Simulation summary

We ran r²SCAN+rVV10 on Nb₃ICl₇ (P3m1, no. 156) and found that its effective mass of conduction electrons within the a–b plane is 5.0 mₑ and its electron effective mass along the c axis is 20 mₑ.
When Pt₃NiHf₄ (Pm, no. 6) is calculated with DFT-r2SCAN, the formation energy from the elements is -1.01 eV/atom.
We ran DFT-r2SCAN on Pt₄MnSr₂Sb₃ (P-4m2, no. 115) and found that its DOS at the Fermi level is 0.42 per eV per atom.
We ran DFT-r2SCAN on LaNiCu (P-6m2) and found that its number of 3d electrons per copper atom in filled states is 9.7 and its Cu 3d-band center vs. EF (occupied states) is -3.33 eV.